Calculated properties

crystal & symmetry & case & theory & remark & result \\
\hline
monoclinic hafnium(IV) oxide & No. 14 & In dopant on a Hf site next to a Si dopant on a Hf site (In_Hf–Si_Hf) & PBE0 & the host may rearrange around In_Hf–Si_Hf(+1) & donor level (+1/0) above E_v 0.81 eV \\
AgCuCdSiS4 & I-4 & F on S's site & HSE06 & - & donor level (+1/0) above E_v 1.90 eV; donor level (+1/0) below E_c 0.22 eV; acceptor level (0/−1) above E_v 2.08 eV; acceptor level (0/−1) below E_c 0.03 eV \\